{"compound": "C₉H₁₁NOS", "space_group": "#2", "method": "r²SCAN+rVV10", "occupation n_2p per N atom": 3.5, "VBM-referenced center of mass of the occupied N 2p partial DOS [eV]": -3.24, "occupation n_3p per S atom": 3.7, "VBM-referenced center of mass of the occupied S 3p partial DOS [eV]": -3.74}
{"compound": "Sn₂Au₃", "space_group": "#164", "method": "DFT-r2SCAN", "occupation n_5d per Au atom": 9.7, "band center ε_5d − EF of occupied Au states [eV]": -4.90, "occupation n_5s per Sn atom": 1.7, "band center ε_5s − EF of occupied Sn states [eV]": -7.19, "occupation n_5p per Sn atom": 2.6, "band center ε_5p − EF of occupied Sn states [eV]": -3.81}